Computed values

evGW0@r2SCAN predicts that aluminum antimonide (AlSb) (P4$_2$/mnm, no. 136) (fixed GaSb cell) has a theoretical band gap of 1.52 eV. When unstrained AlSb (F-43m) is measured, the band gap is 1.62 eV (300 K).
HSE06 predicts that Hf$_2$ZnN (R$\bar{3}$m, no. 166) ((0001) biaxial strain, ε = -1.2%) has a theoretical band gap of 0.00 eV.